Simulation summary

Task: estimate the GFN1-xTB (tight binding) result for Ga2InP3 (space group Imm2) (at 8 GPa).
Answer: volume 21.4 Å³ per atom